{"formula": "zinc blende aluminum phosphide", "case": "Mo-on-Al substitution, charge state +1, 2 unpaired electrons", "xc": "PBEsol", "distance from Mo to P (the 4 nearest P) [Å]": 2.35, "stretching force constant between Mo and P (the 4 nearest P) [eV/Å²]": 9.6}